First-principles data

With PW91, we obtain for Cd7Si in No. 123 (+1% axial strain in the [001] direction) a calculated band-gap energy of 0.00 eV.